Simulation summary

CuGaI3Br (Cm)
functional: PBE+D3(BJ)
remark: doubtful: the cell and its end members may not have kept one structure
energy of mixing from CuGaBr4 and CuGaI4 in the C2/m structure: 3.212 meV/atom